DFT results

PBE run on Ga3AlO6 [R3], +1% biaxial strain in the (0001) plane finished: electron effective mass = 0.25 m_e
PBE run on orthorhombic HfSn2GeO8 [No. 35] finished: electron effective mass = 0.26 m_e
r²SCAN+D3(BJ) run on trigonal Al4Te2SeS [No. 156] finished: electron effective mass = 0.60 m_e
PBEsol run on rhombohedral H2TiWO6 [No. 146] finished: electron effective mass = 0.73 m_e